{"formula": "Cu₆MnNbSe₈", "sg": "F-43m, cubic", "xc": "r²SCAN", "compression modulus [GPa]": 37}